Crystal	Space group	System	Method	Remark	Energy relative to the rocksalt structure [meV/atom]
GeTe	P63mc, no. 186	-	rev-vdW-DF2	-	162.4
AlN	P63/mmc, no. 194	-	PET-MAD-S 1.6 (machine-learned potential)	-	150.6
MgO	Pm-3n	-	WC	doubtful: it includes the strain energy of another functional's geometry	196.6
GeSe	F-43m, no. 216	-	r2SCAN	doubtful: it includes the strain energy of another functional's geometry	283.5
B1 PbSe	-	started as Pnma	GFN1-xTB (tight binding)	-	14.12
NaI	I41/amd, no. 141	-	PET-OMAD-S (machine-learned potential)	doubtful: it includes the strain energy of another functional's geometry	130.0
GeS	F-43m, no. 216	-	MACE-MPA-0 (machine-learned potential)	doubtful: it includes the strain energy of another functional's geometry	250.9
ScAs	F-43m, no. 216	-	WC	doubtful: it includes the strain energy of another functional's geometry	592.7
LiCl	P63mc	-	r2SCAN	-	4.07
CsBr	P63/mmc, no. 194	-	LDA	doubtful: it includes the strain energy of another functional's geometry	72.66
anti-NiAs-type NbN	-	-	PET-MAD-S 1.6 (machine-learned potential)	-	-205.7
CsCl-type CaTe	-	-	PBEsol	-	289.9
CdTe	P63/mmc	-	LDA	doubtful: it includes the strain energy of another functional's geometry	40.37
AgCl	P63mc, no. 186	-	GFN1-xTB (tight binding)	-	-41.15
AlSb	F-43m, no. 216	-	WC	-	-152.2
NaCl	P63/mmc, no. 194	started as wurtzite	PBEsol	doubtful: it includes the strain energy of another functional's geometry	52.01